Calculated properties

crystal & space group & method & mean atomic volume [A^3/atom] \\
\hline
Ti2In & Cmcm & optB88-vdW & 18.4 \\